First-principles data

rev-vdW-DF2 gives RhCl(CO)$_{2}$(ads) → RhCl(CO)(ads) + CO(ads) on Si-covered Rh(211), initial Si coverage 3.7 atoms nm⁻² (simulation cell of 1.07 nm² in the surface plane) a TS Rh···O distance (bond cleavage) of 3.01 angstrom, an abs(ν$_{imag}$) at the TS, rigid slab of 33 cm-1, a total net Bader charge of the adsorbed species in the TS geometry of -1.16 e and a zero-point vibrational energy correction to the forward reaction barrier of 0.00 eV.